Task: estimate the transition-state theory on optB88-vdW//r2SCAN+rVV10 (no better than guessing on published processes) result for the initial uptake of bis(2,4-dimethylpentadienyl)ruthenium after the inhibitor aniline (100 Pa; a full layer wherever it stays) on clean Ru(0001) compared with amorphous SiO₂ with an OH density of 4.1 nm⁻² (precursor partial pressure 10 Pa) (remark: r2SCAN+rVV10 missed its lab check on sticking probabilities; first steps on ideal surfaces, not a film's selectivity; one patch of a glass that a learned potential made; the slab has a lower form; this approach missed its lab check on selectivity; uptake on Ru(0001) may be too high; uptake on SiO2 is rough).
Answer: log10 of the uptake rate ratio of Ru(0001) to SiO₂ at 250 °C -0.8 and log10 of the uptake rate ratio of Ru(0001) to SiO₂ at 350 °C -1.3